Computed values

1. beta-trisilicon tetranitride, Ti_i, charge +1, spin 3/2, about S6 symmetry, nucleus: N with 3 Si at 1.73 to 1.74 Å, 3.28 Å from the atom with the most spin, mean of 6 alike: PBEsol on HSE06 geometries ¹⁴N Fermi contact hyperfine constant 2.06 MHz, ¹⁴N dipolar HFCC A_dip (A∥ = A_iso + 2A_dip) 0.32 MHz, e²Qq/h (¹⁴N) -2.14 MHz, Voronoi spin population of the atom 0.030 electrons